Simulation summary

AgAl8 (space group I4/mmm, #139), (101)-oriented surface, film thickness 10.9 Å / LDA / density of states N(E) averaged over approximately E_F ± 0.2 eV: 0.458 states/eV per atom
Ru3CuAl8 (space group Immm), (010) surface, 8.3 Å film / PBEsol / density of states N(E) averaged over approximately E_F ± 0.2 eV: 0.376 states/eV per atom
AgGa3Al (space group P63mc) / SG4 (remark: doubtful) / density of states N(E) averaged over approximately E_F ± 0.2 eV: 0.338 states/eV per atom
SrAu2Sn2 (space group P21/m, #11), (010)-oriented surface, film thickness 9.2 Å / PBEsol / density of states N(E) averaged over approximately E_F ± 0.2 eV: 0.493 states/eV per atom